ZnAl10O16 in R3m, No. 160, Mg substitutional on Al, at (0, 0, 0.62), Wyckoff 3a | r2SCAN with HSE06 band edges (remark: further charges may be stable) | unpaired electrons (charge 0): 1 | unpaired electrons (charge -1): 0.00
AgAsSeS in Pm, No. 6, (0 1 0) slab, half a layer of AsS termination above AgSe | r²SCAN | surface energy: 0.25 J/m2
SrV2O6 in Pnma, No. 62, neutral vanadium-site vacancy, Wyckoff 4c, x = 0.24, y = 0.25, z = 0.41, vanadium-rich | r²SCAN | unrelaxed formation energy: 16.46 eV | change of net moment: 1 μB
wurtsalt ZnZrN2, N-site vacancy, 1c: 2/3, 1/3, 0.19, μi fixed by equilibrium with the host's decomposition phases | r2SCAN with HSE06 band edges (remark: further charges may be stable) | formation energy with Fermi level in mid gap: 1.80 eV